Simulation summary

Compound	System	Theory	Remark	Piezoelectric constant e33 [C/m²]	Piezoelectric constant e31 [C/m²]	Piezoelectric constant e15 [C/m²]	Piezoelectric constant e31,f of a clamped film [C/m²]
Mg-Ti co-doped wurtzite AlN with 25% Mg and 25% Ti on the cation sites	σ = 0, monodomain, single SQS configuration, Al<sub>24</sub>Mg<sub>12</sub>Ti<sub>12</sub>N<sub>48</sub>	HSE	not checked against measurements	2.01	-0.54	-0.18	-1.70
Ca-Si co-doped wurtzite AlN with 8.33% Ca and 8.33% Si on the cation sites	(0001) monodomain film, in-plane biaxial strain +3%, a single quasi-random Al<sub>40</sub>Ca<sub>4</sub>Si<sub>4</sub>N<sub>48</sub> configuration	r²SCAN+rVV10	not checked against measurements	2.11	-0.40	-0.15	-1.26